Relaxed structures from a DFT study of Ta on In's site in InAlP2 (P-4m2)

They can include metastable forms and reference structures, such as a clean host or a free molecule. Learned potentials proposed many of the starting structures, and made any amorphous part.

A periodic cell (Al24In23P48Ta, charge +1, atomic moments summing to 0.6 μB), relaxed in r2SCAN:
96
Lattice="0 8.0328 11.3876 8.0328 -12.0491 0 8.0328 12.0491 0" pbc="T T T"
In 4.022 -4.026 0
In 12.04 -4.025 0
In 4.002 0.001 0.024
In 8.03 0.004 0.005
In 12.06 0 0.025
Ta 16.056 -0.003 0.009
In 4.023 4.022 0.001
In 8.033 4.04 -0.001
In 12.045 4.023 0
P 8.034 -10.148 1.524
P 8.033 -6.071 1.543
P 4.018 -2.016 1.547
P 8.03 -2.021 1.54
P 12.043 -2.017 1.548
P 8.033 2.025 1.548
P 8.029 6.067 1.548
P 8.03 10.14 1.519
P 4.019 2.014 1.551
P 12.047 2.016 1.551
P 4.015 6.022 1.552
P 12.047 6.022 1.554
Al 6.022 -6.038 2.842
Al 10.039 -6.039 2.843
Al 6.029 -2.009 2.844
Al 10.03 -2.012 2.845
Al 6.019 6.037 2.847
Al 10.039 6.037 2.847
Al 2.032 1.991 2.862
Al 6.028 2.015 2.853
Al 10.035 2.013 2.852
Al 14.032 1.991 2.861
Al 5.997 10.05 2.857
Al 10.063 10.055 2.857
P 6.025 -4.024 4.129
P 10.041 -4.026 4.131
P 6.023 -0.001 4.137
P 10.04 -0.003 4.136
P 2.005 4.004 4.139
P 6.024 4.03 4.143
P 10.04 4.028 4.141
P 14.061 4.005 4.136
P 6.029 8.043 4.142
P 10.034 8.047 4.138
P 2.015 -0.005 4.165
P 14.049 -0.008 4.161
In 8.031 -4.015 5.678
In 4.032 -0.001 5.709
In 8.032 0.01 5.683
In 12.031 0 5.704
In 4.013 4.014 5.696
In 8.033 4.02 5.697
In 12.05 4.012 5.691
In 4.011 8.035 5.687
In 8.033 8.035 5.7
In 12.052 8.037 5.683
In 8.031 12.046 5.708
In 8.032 16.052 5.689
P 8.031 -6.028 7.223
P 8.033 -2.006 7.225
P 8.03 2.007 7.241
P 12.048 2.009 7.248
P 4.004 6.031 7.248
P 8.03 6.027 7.248
P 12.055 6.032 7.24
P 8.032 14.059 7.247
P 4.015 2.009 7.25
P 4.008 10.033 7.252
P 8.032 10.036 7.253
P 12.056 10.028 7.252
Al 6.039 -1.986 8.527
Al 10.025 -1.991 8.529
Al 6.025 2.012 8.539
Al 10.036 2.013 8.535
Al 1.989 6.002 8.529
Al 6.016 6.02 8.541
Al 10.042 6.021 8.538
Al 14.067 6.003 8.522
Al 6.018 10.044 8.544
Al 10.044 10.042 8.545
Al 6.022 14.054 8.539
Al 10.038 14.051 8.541
P 6.018 -0.001 9.835
P 10.052 0 9.831
P 2.017 4.013 9.834
P 6.023 4.014 9.836
P 10.041 4.014 9.833
P 14.046 4.018 9.833
P 5.997 8.031 9.837
P 10.066 8.03 9.838
P 10.043 12.048 9.838
P 6.024 12.051 9.836
P 1.888 8.03 9.873
P 14.169 8.033 9.863
In 8.037 -0.025 11.355
In 8.033 3.994 11.385
In 8.032 16.084 11.353

A periodic cell (Al12In11P24Ta, charge +2), relaxed in HSE06 with forces of up to 0.19 eV/Å left:
48
Lattice="-4.0164 -8.0328 -5.6938 4.0164 -8.0328 5.6938 -8.0328 4.0164 5.6938" pbc="T T T"
Al -6.089 -6.055 -2.838
P -2.029 -12.019 -1.555
P -2.048 -4.06 -1.569
P -6.06 -4.035 -1.57
P -6.017 -8.039 -1.546
P -2.016 -8.045 -1.539
In -4.031 -12.021 0.003
In -4.02 -8.039 0.022
In -8.024 -4.022 0.043
In -4.049 -4.041 -0.005
Ta -0.019 -0.002 0.008
P -0.019 -14.16 1.461
P -8.01 -6.039 1.542
P -4.002 -6.028 1.549
P -8.022 -1.994 1.533
P -4.029 -2.027 1.529
P 0.001 -1.917 1.452
P 0.013 -10.058 1.565
P -4.031 -10.047 1.579
P 0.026 -6.013 1.559
Al -6.045 -9.99 2.848
Al -9.993 -5.998 2.838
Al -6.001 -6.013 2.848
Al -1.993 -6.012 2.841
Al -10.006 -2.052 2.839
Al -6.024 -2.02 2.846
Al -2.051 -1.986 2.841
Al -2.009 -10.045 2.851
P -1.955 -8.027 4.132
P -6.029 -4.015 4.145
P -1.986 -3.993 4.115
P -6.017 -0.013 4.142
P -6.167 -12.043 4.229
P -5.994 -8.015 4.153
P 2.129 -8.036 4.21
In -8.022 -8.001 5.636
In -8.044 -0.04 5.628
In -3.973 -8.022 5.682
In -8.023 -4.02 5.698
In -4.005 -4.006 5.658
In -4.012 -0.006 5.691
In -0.011 -8.024 5.751
P -4.014 -6.007 7.22
P -4.002 -2.017 7.23
P -0.04 -5.99 7.252
Al -5.996 -6.086 8.523
Al -2.052 -6.063 8.542
Al -5.985 -1.952 8.524

A periodic cell (Al12In11P24Ta, charge +1, net moment 1 μB), relaxed in HSE06 with forces of up to 0.13 eV/Å left:
48
Lattice="-4.0164 -8.0328 -5.6938 4.0164 -8.0328 5.6938 -8.0328 4.0164 5.6938" pbc="T T T"
Al -6.062 -6.039 -2.842
P -2.015 -12.036 -1.553
P -6.069 -4.027 -1.552
P -2.039 -4.043 -1.557
P -6.028 -8.036 -1.546
P -2.004 -8.038 -1.542
In -4.019 -12.033 0.001
In -4.017 -8.034 0.006
In 0.006 -8.038 0.011
In -8.067 -4.016 0.025
In -4.046 -4.026 0
Ta -0.007 -0.002 0.007
P -0.013 -14.153 1.506
P -8.026 -6.03 1.544
P -4.008 -6.026 1.548
P 0.018 -6 1.545
P -8.032 -1.997 1.54
P -4.024 -2.016 1.541
P -0.004 -1.918 1.501
P 0.011 -10.075 1.551
P -4.02 -10.04 1.56
Al -6.033 -10.017 2.843
Al -2.004 -10.049 2.847
Al -10.019 -6.012 2.845
Al -6.013 -6.015 2.846
Al -1.994 -6.015 2.841
Al -10.028 -2.031 2.843
Al -6.028 -2.012 2.846
Al -2.03 -1.998 2.846
P -6.002 -8.024 4.141
P -1.953 -8.032 4.133
P -6.03 -4.013 4.146
P -1.996 -4.005 4.132
P -6.027 -0.001 4.14
P -6.149 -12.043 4.176
P 2.127 -8.04 4.167
In -8.02 -8.047 5.656
In -3.979 -8.032 5.676
In 0.033 -8.031 5.719
In -4.01 -4.012 5.677
In -8.044 0.01 5.655
In -4.02 0.001 5.69
P -4.016 -6.026 7.222
P -0.02 -6.009 7.24
P -4.008 -2.007 7.229
Al -6.006 -6.064 8.53
Al -2.032 -6.041 8.534
Al -6.001 -1.98 8.529

A periodic cell (Al12In11P24Ta, net moment 2 μB), relaxed in HSE06:
48
Lattice="-4.0164 -8.0328 -5.6938 4.0164 -8.0328 5.6938 -8.0328 4.0164 5.6938" pbc="T T T"
Al -6.032 -6.029 -2.853
Al -2.013 -6.031 -2.854
P -2.006 -12.044 -1.556
P -6.023 -8.034 -1.555
P -2.005 -8.036 -1.554
P -6.041 -4.022 -1.551
P -2.01 -4.025 -1.555
In -4.011 -12.048 -0.003
In -4.014 -8.034 -0.002
In 0 -8.035 0.005
In -8.061 -4.014 -0.006
In -4.02 -4.018 -0.008
In -0.002 -3.988 -0.002
P -0.009 -14.137 1.508
P 0.005 -10.056 1.544
P -8.03 -6.023 1.542
P -4.012 -6.024 1.544
P 0.013 -6.012 1.541
P -8.034 -2.007 1.546
P -4.02 -2.011 1.541
P -0.002 -1.929 1.507
P -4.019 -10.043 1.55
Al -2.005 -10.045 2.844
Al -10.039 -6.022 2.838
Al -6.021 -6.025 2.844
Al -1.998 -6.024 2.841
Al -6.025 -2.007 2.844
Al -2.01 -2.005 2.838
Al -6.029 -10.038 2.852
P -6.022 -8.03 4.144
P -1.992 -8.034 4.139
P -6.028 -4.016 4.142
P -2.003 -4.013 4.137
P -6.027 -0.001 4.141
P -6.111 -12.048 4.178
P 2.088 -8.034 4.171
In -8.032 -8.061 5.693
In -4.006 -8.035 5.688
In 0.028 -8.033 5.688
Ta 4.01 -8.033 5.694
In -4.014 -4.016 5.687
In -4.016 0.001 5.688
P -4.017 -6.026 7.234
P -0.01 -6.024 7.239
P -4.011 -2.007 7.235
Al -6.018 -6.032 8.54
Al -2.017 -6.025 8.543
Al -6.013 -2.004 8.54

A periodic cell (Al12In11P24Ta, charge -1, net moment 3 μB), relaxed in HSE06:
48
Lattice="-4.0164 -8.0328 -5.6938 4.0164 -8.0328 5.6938 -8.0328 4.0164 5.6938" pbc="T T T"
Al -2.01 -10.034 -2.836
Al -6.01 -6.032 -2.849
Al -2.011 -6.025 -2.835
P -1.996 -12.061 -1.556
P -6.025 -8.03 -1.537
P -2 -8.03 -1.535
P -6.039 -4.019 -1.542
P -1.994 -4.007 -1.546
In -0.004 -12.117 0.022
In -4.011 -8.036 0.007
In 0 -8.035 0.021
In -8.104 -4.008 -0.038
In -4.011 -4.006 -0.009
In 0 -3.944 0.027
Ta -0.009 0.002 0.012
P -4.01 -10.051 1.55
P 0.003 -10.066 1.538
P -8.043 -6.008 1.537
P -4.016 -6.018 1.547
P 0.007 -6.002 1.536
P -8.044 -2.014 1.541
P -4.011 -1.999 1.547
P 0.011 -14.154 1.552
P 0.012 -1.904 1.553
Al -6.039 -10.057 2.839
Al -1.999 -10.048 2.846
Al -6.036 -6.026 2.839
Al -1.999 -6.031 2.843
Al -6.031 -1.999 2.834
Al -1.994 -1.995 2.844
P -6.14 -12.054 4.137
P -6.041 -8.04 4.132
P -1.996 -8.039 4.148
P 2.111 -8.037 4.137
P -6.039 -4.013 4.134
P -1.997 -4.019 4.135
P -6.039 0.01 4.135
In -4.024 -8.043 5.677
In 0.065 -8.035 5.661
In -4.016 -4.02 5.673
In 0.017 -4.029 5.69
In -4.029 0.009 5.688
P -4.022 -6.028 7.215
P 0.009 -6.04 7.238
P -4.02 -2.011 7.219
Al -6.012 -6.021 8.537
Al -2.018 -6.015 8.522
Al -6.014 -2.021 8.537

A periodic cell (Al12In11P24Ta, charge -2, net moment 2 μB), relaxed in HSE06:
48
Lattice="-4.0164 -8.0328 -5.6938 4.0164 -8.0328 5.6938 -8.0328 4.0164 5.6938" pbc="T T T"
Al -2.007 -10.029 -2.82
Al -5.998 -6.041 -2.848
Al -2.004 -6.023 -2.822
P -1.993 -12.069 -1.561
P -6.027 -8.029 -1.526
P -1.997 -8.026 -1.522
P -6.03 -4.019 -1.543
P -1.989 -3.998 -1.547
In -8.114 -4.007 -0.051
In -3.994 -12.068 -0.003
In -0.008 -12.134 0.038
In -4.011 -8.039 0.014
In 0.004 -8.036 0.029
In -4.004 -4 -0.006
In -0.004 -3.928 0.048
Ta -0.005 0 0.004
P 0 -10.07 1.538
P -8.051 -6.002 1.532
P -4.017 -6.017 1.55
P 0.004 -6.001 1.537
P -8.047 -2.017 1.535
P 0.023 -14.178 1.565
P -4.005 -10.056 1.552
P -4.009 -1.991 1.551
P 0.021 -1.88 1.569
Al -6.047 -10.055 2.831
Al -6.046 -6.028 2.836
Al -1.998 -6.039 2.845
Al -6.039 -1.995 2.833
Al -1.986 -1.985 2.847
Al -1.995 -10.043 2.851
P -6.149 -12.053 4.115
P -6.059 -8.042 4.121
P 2.124 -8.04 4.125
P -6.044 -4.013 4.128
P -1.988 -4.021 4.127
P -6.054 0.013 4.13
P -1.998 -8.039 4.157
In -4.041 -8.046 5.668
In 0.079 -8.033 5.656
In -4.016 -4.02 5.66
In -4.043 0.013 5.684
P -4.023 -6.028 7.202
P 0.017 -6.046 7.24
P -4.026 -2.013 7.208
Al -6.005 -6.021 8.534
Al -2.024 -6.018 8.516
Al -6.01 -2.026 8.539

A periodic cell (Al12In11P24Ta, charge -4, net moment 2 μB), relaxed in HSE06:
48
Lattice="-4.0164 -8.0328 -5.6938 4.0164 -8.0328 5.6938 -8.0328 4.0164 5.6938" pbc="T T T"
P -3.994 -6.187 -4.09
Al -5.977 -5.913 -2.799
P -5.993 -7.995 -1.559
P -1.951 -12.099 -1.515
P -1.939 -8.015 -1.546
P -1.999 -3.968 -1.482
P -6.244 -3.99 -1.426
In -4.127 -3.98 -0.058
In -3.972 -12.08 0.009
In -8.023 -7.96 -0.042
In -3.963 -8.016 -0.025
In 0.031 -8.04 0.044
Ta -11.806 -4.003 -0.032
In 0.052 -12.181 0.09
In 0.011 -3.877 0.101
In -9.019 -4.008 0.538
P -3.952 -10.028 1.509
P -3.976 -6.004 1.54
P 0.03 -10.07 1.557
P -7.98 -6.071 1.624
P 0.05 -6.003 1.553
P -7.977 -1.953 1.618
P -3.975 -1.993 1.562
P 0.048 -1.817 1.595
Al -6.021 -10.036 2.739
Al -1.964 -6.053 2.846
Al -1.951 -1.985 2.841
Al -1.975 -10.128 2.893
Al -10.01 -6.059 2.888
Al -5.975 -6.046 2.868
Al -5.978 -1.965 2.874
Al -10.018 -1.943 2.873
P -6.074 -12.055 3.845
P -6.026 -8.087 4.119
P -1.943 -8.066 4.135
P -6 -4.011 4.142
P -1.971 -4.037 4.141
P 2.224 -8.048 4.161
P -6.044 0.059 4.15
In -3.993 -8.114 5.627
In 0.169 -8.051 5.636
In -3.983 -4.036 5.688
P -4.025 -6.091 7.159
P 0.065 -6.072 7.218
P -4.019 -1.971 7.15
Al -2.007 -6.048 8.429
Al -5.98 -6.02 8.556
Al -5.965 -2.044 8.56

A periodic cell (Al12In11P24Ta, charge -3, net moment 1 μB), relaxed in HSE06 with forces of up to 0.10 eV/Å left:
48
Lattice="-4.0164 -8.0328 -5.6938 4.0164 -8.0328 5.6938 -8.0328 4.0164 5.6938" pbc="T T T"
Al -5.984 -6.042 -2.862
Al -2.008 -10.03 -2.83
Al -2.016 -6.022 -2.828
P -1.993 -12.069 -1.566
P -6.002 -4.019 -1.553
P -6.021 -8.029 -1.531
P -1.997 -8.028 -1.524
P -1.961 -3.995 -1.543
In -8.109 -3.997 -0.092
In -4.009 -8.046 0.014
In 0.003 -8.037 0.031
In -3.984 -3.994 -0.018
Ta -0.002 -0.006 0.007
In -0.023 -12.139 0.071
In 0.013 -3.917 0.081
P 0.025 -14.221 1.548
P -8.048 -5.989 1.524
P -4.02 -6.015 1.542
P 0.007 -6.02 1.549
P -8.052 -2.026 1.541
P -4.008 -1.989 1.55
P -4.009 -10.065 1.555
P 0.009 -10.047 1.552
P 0.026 -1.842 1.566
Al -6.052 -10.06 2.842
Al -1.994 -10.04 2.847
Al -6.051 -6.031 2.83
Al -2.005 -6.049 2.841
Al -6.037 -1.993 2.822
Al -1.981 -1.982 2.834
P -6.181 -12.053 4.125
P -6.074 -8.039 4.129
P -6.048 -4.014 4.121
P -1.996 -4.025 4.119
P -6.048 0.01 4.131
P -2.035 -8.042 4.157
P 2.152 -8.031 4.157
In 0.067 -8.03 5.631
In -4.061 -8.052 5.678
In -4.02 -4.024 5.658
In 0.021 -4.042 5.682
In -4.037 0.017 5.685
P -4.028 -6.027 7.21
P 0.015 -6.047 7.246
P -4.027 -2.017 7.208
Al -2.021 -6.013 8.52
Al -6.01 -2.038 8.549
Al -6.001 -5.998 8.555

A periodic cell (Al12In11P24Ta, charge +2), relaxed in DD-RSH-CAM:
48
Lattice="-4.0164 -8.0328 -5.6938 4.0164 -8.0328 5.6938 -8.0328 4.0164 5.6938" pbc="T T T"
Al -6.091 -6.053 -2.833
P -2.027 -12.023 -1.56
P -6.021 -8.042 -1.555
P -2.052 -4.056 -1.574
P -6.058 -4.034 -1.575
P -2.016 -8.045 -1.54
In -4.03 -12.021 0.003
In -4.025 -8.038 0.022
In -8.021 -4.023 0.044
In -4.052 -4.041 -0.001
Ta -0.016 -0.002 0.01
P -0.02 -14.151 1.47
P -8.025 -1.994 1.54
P -4.028 -2.027 1.537
P 0.002 -1.927 1.46
P 0.009 -10.054 1.573
P -4.027 -10.046 1.584
P -8.013 -6.041 1.55
P -4.003 -6.029 1.557
P 0.023 -6.018 1.564
Al -6.042 -9.988 2.845
Al -9.992 -6 2.844
Al -6.002 -6.012 2.846
Al -1.994 -6.008 2.84
Al -10.005 -2.051 2.844
Al -6.025 -2.022 2.843
Al -2.052 -1.99 2.843
Al -2.01 -10.044 2.854
P -5.991 -8.013 4.144
P -1.956 -8.024 4.12
P -6.024 -4.015 4.136
P -1.987 -3.995 4.114
P -6.016 -0.014 4.132
P -6.159 -12.043 4.218
P 2.123 -8.036 4.202
In -8.018 -7.994 5.635
In -8.044 -0.047 5.626
In -3.97 -8.025 5.681
In -0.017 -8.025 5.75
In -8.017 -4.021 5.696
In -4.006 -4.003 5.662
In -4.014 -0.004 5.69
P -4.014 -6.01 7.224
P -4.002 -2.011 7.238
P -0.037 -5.99 7.256
Al -5.997 -6.087 8.519
Al -2.05 -6.065 8.537
Al -5.987 -1.952 8.521

A periodic cell (Al12In11P24Ta, charge +1, net moment 1 μB), relaxed in DD-RSH-CAM with forces of up to 0.18 eV/Å left:
48
Lattice="-4.0164 -8.0328 -5.6938 4.0164 -8.0328 5.6938 -8.0328 4.0164 5.6938" pbc="T T T"
Al -6.062 -6.039 -2.844
P -2.015 -12.035 -1.559
P -6.027 -8.036 -1.553
P -6.071 -4.028 -1.558
P -2.039 -4.044 -1.562
P -2.005 -8.038 -1.548
In -4.018 -12.033 0.001
In -4.017 -8.035 0.006
In 0.005 -8.039 0.011
In -8.072 -4.016 0.022
In -4.047 -4.026 -0.001
Ta -0.007 -0.003 0.007
P -0.014 -14.16 1.509
P -8.026 -6.03 1.549
P -8.032 -1.997 1.545
P -4.025 -2.015 1.546
P -0.005 -1.911 1.505
P 0.012 -10.076 1.557
P -4.021 -10.041 1.568
P -4.008 -6.027 1.554
P 0.019 -5.999 1.55
Al -6.034 -10.017 2.845
Al -2.004 -10.049 2.848
Al -10.02 -6.011 2.843
Al -6.013 -6.015 2.846
Al -1.993 -6.015 2.842
Al -10.029 -2.031 2.841
Al -6.028 -2.012 2.846
Al -2.03 -1.998 2.845
P -6.001 -8.023 4.137
P -1.95 -8.032 4.127
P -6.03 -4.013 4.141
P -1.995 -4.004 4.126
P -6.027 -0.002 4.135
P -6.158 -12.043 4.172
P 2.136 -8.04 4.162
In -8.02 -8.051 5.658
In -3.977 -8.031 5.676
In 0.039 -8.03 5.717
In -4.01 -4.012 5.677
In -8.045 0.013 5.656
In -4.02 0 5.69
P -4.016 -6.025 7.228
P -0.021 -6.01 7.246
P -4.007 -2.008 7.236
Al -6.006 -6.064 8.532
Al -2.033 -6.041 8.537
Al -6 -1.98 8.531

A periodic cell (Al12In11P24Ta, net moment 2 μB), relaxed in DD-RSH-CAM with forces of up to 0.12 eV/Å left:
48
Lattice="-4.0164 -8.0328 -5.6938 4.0164 -8.0328 5.6938 -8.0328 4.0164 5.6938" pbc="T T T"
Al -6.031 -6.029 -2.854
Al -2.014 -6.031 -2.855
P -2.006 -12.044 -1.562
P -6.023 -8.034 -1.561
P -2.006 -8.036 -1.56
P -6.041 -4.022 -1.557
P -2.01 -4.025 -1.561
In -4.011 -12.048 -0.003
In -4.014 -8.034 -0.002
In 0 -8.035 0.005
In -8.064 -4.014 -0.007
In -4.02 -4.018 -0.008
In -0.002 -3.986 -0.002
P -0.009 -14.141 1.511
P -8.03 -6.023 1.547
P -4.012 -6.024 1.55
P 0.013 -6.011 1.547
P -4.02 -2.011 1.546
P -0.002 -1.925 1.51
P 0.005 -10.057 1.55
P -4.02 -10.043 1.557
P -8.035 -2.007 1.552
Al -2.005 -10.045 2.845
Al -10.04 -6.022 2.837
Al -6.021 -6.025 2.845
Al -1.997 -6.023 2.841
Al -6.025 -2.007 2.844
Al -2.01 -2.005 2.837
Al -6.029 -10.039 2.854
P -6.022 -8.03 4.138
P -1.99 -8.034 4.134
P -6.028 -4.016 4.136
P -2.003 -4.013 4.131
P -6.028 0 4.136
P -6.116 -12.048 4.175
P 2.093 -8.034 4.167
In -8.032 -8.063 5.693
In -4.006 -8.035 5.688
In 0.031 -8.033 5.687
Ta 4.009 -8.033 5.693
In -4.013 -4.016 5.687
In -4.015 0.001 5.688
P -4.017 -6.026 7.24
P -0.011 -6.024 7.245
P -4.011 -2.007 7.241
Al -6.018 -6.032 8.541
Al -2.018 -6.024 8.544
Al -6.012 -2.005 8.542

A periodic cell (Al12In11P24Ta, charge -1, net moment 3 μB), relaxed in DD-RSH-CAM with forces of up to 0.11 eV/Å left:
48
Lattice="-4.0164 -8.0328 -5.6938 4.0164 -8.0328 5.6938 -8.0328 4.0164 5.6938" pbc="T T T"
Al -2.011 -10.034 -2.836
Al -6.009 -6.032 -2.849
Al -2.011 -6.025 -2.835
P -1.996 -12.061 -1.562
P -1.995 -4.007 -1.552
P -6.025 -8.03 -1.543
P -2.001 -8.03 -1.541
P -6.041 -4.019 -1.547
In -4 -12.061 -0.004
In -0.003 -12.119 0.021
In -4.011 -8.037 0.008
In 0.001 -8.035 0.021
In -8.107 -4.008 -0.038
In -4.012 -4.006 -0.009
In 0 -3.942 0.026
Ta -0.008 0.001 0.011
P 0.003 -10.068 1.544
P -8.044 -6.008 1.542
P 0.007 -6 1.542
P -8.044 -2.014 1.546
P 0.011 -14.159 1.554
P -4.011 -10.051 1.557
P -4.016 -6.019 1.553
P -4.011 -1.999 1.552
P 0.012 -1.9 1.556
Al -6.039 -10.057 2.84
Al -1.999 -10.048 2.847
Al -6.036 -6.026 2.839
Al -1.999 -6.031 2.843
Al -6.032 -2 2.834
Al -1.994 -1.995 2.844
P -6.145 -12.054 4.133
P -6.04 -8.04 4.126
P -1.992 -8.038 4.143
P 2.117 -8.037 4.134
P -6.039 -4.013 4.128
P -1.997 -4.019 4.128
P -6.039 0.009 4.129
In -4.022 -8.043 5.676
In 0.069 -8.034 5.662
In -4.016 -4.02 5.672
In -4.029 0.009 5.688
P -4.022 -6.028 7.221
P 0.009 -6.04 7.244
P -4.02 -2.012 7.224
Al -6.012 -6.02 8.537
Al -2.018 -6.015 8.523
Al -6.014 -2.022 8.538

A periodic cell (Al12In11P24Ta, charge -2, net moment 2 μB), relaxed in DD-RSH-CAM:
48
Lattice="-4.0164 -8.0328 -5.6938 4.0164 -8.0328 5.6938 -8.0328 4.0164 5.6938" pbc="T T T"
Al -2.007 -10.029 -2.819
Al -5.998 -6.04 -2.846
Al -2.003 -6.023 -2.822
P -1.995 -12.069 -1.568
P -1.992 -3.997 -1.553
P -6.027 -8.029 -1.532
P -1.997 -8.026 -1.526
P -6.033 -4.019 -1.547
In -8.118 -4.007 -0.052
In -3.995 -12.067 -0.002
In -0.008 -12.135 0.033
In -4.012 -8.04 0.015
In 0.006 -8.036 0.029
In -4.007 -4 -0.005
In -0.005 -3.927 0.043
Ta -0.004 0 0.006
P 0 -10.074 1.544
P -8.052 -6.001 1.537
P 0.004 -5.997 1.543
P -8.047 -2.019 1.539
P 0.023 -14.177 1.569
P -4.005 -10.056 1.559
P -4.017 -6.018 1.555
P -4.01 -1.99 1.556
P 0.021 -1.881 1.573
Al -6.047 -10.056 2.832
Al -6.046 -6.027 2.836
Al -1.998 -6.038 2.846
Al -6.039 -1.996 2.832
Al -1.987 -1.985 2.847
Al -1.996 -10.043 2.853
P -6.155 -12.053 4.111
P -6.057 -8.042 4.116
P 2.13 -8.041 4.123
P -6.043 -4.013 4.122
P -1.987 -4.021 4.121
P -6.054 0.013 4.124
P -1.995 -8.039 4.153
In -4.038 -8.046 5.668
In 0.082 -8.033 5.657
In -4.015 -4.02 5.659
In -4.043 0.013 5.684
P -4.023 -6.028 7.208
P 0.017 -6.046 7.246
P -4.026 -2.014 7.213
Al -6.005 -6.02 8.534
Al -2.023 -6.017 8.515
Al -6.01 -2.028 8.539

A periodic cell (Al12In11P24Ta, charge -4, net moment 2 μB), relaxed in DD-RSH-CAM:
48
Lattice="-4.0164 -8.0328 -5.6938 4.0164 -8.0328 5.6938 -8.0328 4.0164 5.6938" pbc="T T T"
P -3.995 -6.187 -4.085
Al -5.979 -5.91 -2.795
P -5.992 -7.995 -1.567
P -1.938 -8.015 -1.551
P -1.952 -12.098 -1.521
P -2.007 -3.97 -1.486
P -6.263 -3.99 -1.421
In -4.136 -3.98 -0.056
In -3.973 -12.08 0.01
In -8.021 -7.959 -0.043
In -3.963 -8.016 -0.025
In 0.03 -8.041 0.046
Ta -11.809 -4 -0.036
In 0.053 -12.182 0.086
In 0.008 -3.874 0.097
In -9.001 -4.009 0.527
P -3.953 -10.029 1.515
P -3.975 -6.004 1.544
P 0.027 -10.075 1.564
P -7.976 -6.071 1.63
P 0.05 -5.999 1.557
P -7.973 -1.955 1.623
P -3.974 -1.993 1.567
P 0.051 -1.814 1.595
Al -6.021 -10.035 2.738
Al -1.964 -6.053 2.847
Al -1.949 -1.987 2.841
Al -1.979 -10.131 2.897
Al -10.008 -6.058 2.887
Al -5.971 -6.045 2.87
Al -5.975 -1.965 2.877
Al -10.016 -1.945 2.871
P -6.081 -12.054 3.843
P -6.023 -8.087 4.115
P -1.938 -8.067 4.13
P -5.999 -4.011 4.139
P -1.97 -4.038 4.135
P -6.045 0.06 4.147
P 2.225 -8.049 4.155
In -3.99 -8.115 5.625
In 0.171 -8.051 5.638
In -3.981 -4.037 5.689
P -4.026 -6.093 7.165
P 0.064 -6.072 7.225
P -4.019 -1.97 7.155
Al -2.007 -6.048 8.429
Al -5.982 -6.021 8.555
Al -5.965 -2.043 8.559

A periodic cell (Al12In11P24Ta, charge -3, net moment 1 μB), relaxed in DD-RSH-CAM with forces of up to 0.12 eV/Å left:
48
Lattice="-4.0164 -8.0328 -5.6938 4.0164 -8.0328 5.6938 -8.0328 4.0164 5.6938" pbc="T T T"
Al -5.984 -6.041 -2.861
Al -2.008 -10.03 -2.829
Al -2.017 -6.022 -2.827
P -1.993 -12.069 -1.571
P -6.006 -4.019 -1.558
P -6.021 -8.029 -1.537
P -1.998 -8.028 -1.529
P -1.962 -3.995 -1.548
In -8.112 -3.997 -0.091
In -4.009 -8.047 0.015
In 0.004 -8.037 0.031
In -3.986 -3.995 -0.017
Ta 0 -0.007 0.006
In -0.023 -12.141 0.07
In 0.013 -3.914 0.08
P -8.049 -5.989 1.529
P -4.021 -6.016 1.548
P -8.053 -2.026 1.546
P 0.024 -14.225 1.551
P -4.01 -10.065 1.562
P 0.01 -10.05 1.557
P 0.007 -6.017 1.553
P -4.009 -1.989 1.555
P 0.026 -1.839 1.57
Al -6.052 -10.059 2.842
Al -1.994 -10.04 2.848
Al -6.051 -6.031 2.83
Al -2.005 -6.048 2.841
Al -6.037 -1.993 2.822
Al -1.982 -1.982 2.834
P -6.185 -12.053 4.119
P -6.073 -8.038 4.125
P -6.047 -4.013 4.115
P -1.995 -4.025 4.113
P -6.049 0.01 4.125
P -2.03 -8.042 4.153
P 2.156 -8.03 4.154
In 0.071 -8.03 5.633
In -4.059 -8.052 5.678
In -4.019 -4.025 5.658
In 0.02 -4.04 5.682
In -4.037 0.017 5.684
P -4.028 -6.028 7.215
P -4.027 -2.017 7.213
P 0.015 -6.046 7.251
Al -2.021 -6.014 8.52
Al -6.011 -2.038 8.549
Al -6.002 -5.998 8.556
